Calculated properties

yttrium oxide (P21/m, no. 11), +1.5% biaxial strain in the (010) plane, other dimensions held | MACE-MPA-0 (machine-learned potential) | strain energy per atom: 6.796 meV per atom | average of the two in-plane principal stresses (tension taken as positive): 4.961 GPa
ordered In0.25Ga0.75Se (P3m1, no. 156), -1% biaxial strain in the (0001) plane | SevenNet-l3i5+D3(BJ) (machine-learned potential) | strain energy per atom: 1.660 meV per atom | average of the two in-plane principal stresses (tension taken as positive): -1.050 GPa
TaNbC2 (P-6m2), +4.5% shear strain between [11-20] and [1-100] | PET-OMat-S (machine-learned potential) | strain energy per atom: 9.315 meV per atom | σ_shear: 5.791 GPa
ordered PbSe0.5Te0.5 (P4mm, no. 99), +1% uniaxial strain along [001] | PBEsol | strain energy per atom: 0.672 meV per atom | σ_uniaxial (tensile > 0): 0.710 GPa
GaIn2Sc2N5 (R3m, no. 160), +0.5% biaxial strain in the (0001) plane | MACE-MPA-0 (machine-learned potential) | strain energy per atom: 0.731 meV per atom | average of the two in-plane principal stresses (tension taken as positive): 1.972 GPa
Ge2Bi2Te5 (Cm, no. 8), +3% biaxial strain in the (010) plane, other dimensions held | PET-OMAD-S (machine-learned potential) | strain energy per atom: 11.86 meV per atom | average of the two in-plane principal stresses (tension taken as positive): 1.794 GPa
half-Heusler SnPdZr, +1.5% biaxial strain in the (111) plane | PBEsol | strain energy per atom: 6.808 meV per atom | average of the two in-plane principal stresses (tension taken as positive): 3.475 GPa
ordered MoSe1.5Te0.5 (P3m1, no. 156), -3% biaxial strain in the (0001) plane | LDA | strain energy per atom: 26.71 meV per atom | average of the two in-plane principal stresses (tension taken as positive): -7.150 GPa
ZrSiO4 (P63mc), +2% biaxial strain in the (0001) plane | PBEsol | strain energy per atom: 7.106 meV per atom | average of the two in-plane principal stresses (tension taken as positive): 2.501 GPa
ZnNi4Mn2Ge (C2/m, no. 12), +1.2% uniaxial strain along [001] | MACE-MPA-0 (machine-learned potential) | strain energy per atom: 0.435 meV per atom | σ_uniaxial (tensile > 0): 0.960 GPa
Sn4PbSe5 (I4/mmm, no. 139), -2.4% uniaxial strain along [100] | PBE | strain energy per atom: 2.688 meV per atom | σ_uniaxial (tensile > 0): -1.177 GPa
cubic perovskite FeBaO3, +0.5% biaxial strain in the (001) plane | MACE-MPA-0 (machine-learned potential) | strain energy per atom: 0.388 meV per atom | average of the two in-plane principal stresses (tension taken as positive): 0.945 GPa